Simulation summary

Si28B6P4O75 glass (a borophosphosilicate with Si, B and P in the atomic proportions 14:3:2), reaction P=O + HF → P(F)-OH of one molecule with one P=O bond, at one 1.45 Å bond picked as typical, with the attacked P bonded to O at 1.45, O at 1.57, O at 1.57 and O at 1.58 Å, and the double bond's O to P at 1.45 Å, the 1st of 2 such, in the product by r2SCAN+rVV10 (remark: the glass is a bond-switching model) => net Bader charge of the phosphorus atom under attack 3.81 e, Bader net atomic charge q(O) of the double-bond oxygen -1.37 e, Bader charge q of the F from the incoming molecule -0.82 e, AIM charge on the hydrogen atom being transferred 0.66 e
PSG with a 1:8 P:Si atomic ratio (modeled as Si32P4O74), reaction P=O + NH3 → P(NH2)-OH of one molecule with one P=O bond, at one 1.46 Å bond picked as typical, with the attacked P bonded to O at 1.46, O at 1.55, O at 1.57 and O at 1.57 Å, and the double bond's O to 1 P, at the transition state by r2SCAN+rVV10 (remark: the glass is a bond-switching model) => net Bader charge of the phosphorus atom under attack 3.69 e, Bader net atomic charge q(O) of the double-bond oxygen -1.42 e, Bader charge q of the N from the incoming molecule -1.42 e, AIM charge on the hydrogen atom being transferred 0.59 e